formula & case & functional & remark & result \\
\hline
aqueous etch step in which H$_{3}$PO$_{4}$ breaks the Si-O bond of the Sn-silicate cluster Si(OH)$_{3}$-OSn(OH)$_{3}$ & 3 further explicit waters, etchant at 1 mol/L, associative path & LC-ωPBE-D3(BJ)/SMD//B3LYP-D4 & this method missed its lab check; in ωB97M-V/SMD it lies below a neighboring minimum, so is no barrier from that side; includes the metal's uptake of water; the metal may hold too few waters; forms with a further bridge, which can be much lower, were left out & G(TS2) − G(separated reactants) for H transfer at 25 °C -20.0 kJ mol⁻¹; fourth transition-state free energy with respect to infinitely separated reactants (hydrogen transfer, 25 °C) -7.2 kJ mol⁻¹ \\
Hf-O bond scission in Hf(OSiH$_{3}$)$_{2}$(OH)-OSiH$_{3}$ (Hf silicate cluster model) by aqueous HF in the presence of H$_{3}$O⁺ & 3 further explicit waters, etchant at 1 mol/L, its parts already together, a path on which the metal first binds the new group & LC-ωPBE-D3(BJ)/SMD//B3LYP-D4 & this method missed its lab check; in ωB97M-V/SMD it lies below a neighboring minimum, so is no barrier from that side; includes the metal's uptake of water; the metal may hold too few waters; forms with a further bridge, which can be much lower, were left out & G(TS2) − G(separated reactants) for H transfer at 25 °C -95.3 kJ mol⁻¹ \\
reaction of the NH$_{2}$O⁻ anion with Si(GeH$_{3}$)$_{2}$(OH)–GeH$_{3}$ (model compound for SiGe) that cleaves the Si–Ge linkage in water & 3 further explicit waters, etchant at 1 mol/L, associative path & PBE0-D3(BJ)/SMD//B3LYP-D4 & this method missed its lab check; the vibrations don't confirm a saddle & ΔG of TS2 vs. separated reactants (Si–Ge cleavage, 25 °C) 6.9 kJ mol⁻¹ \\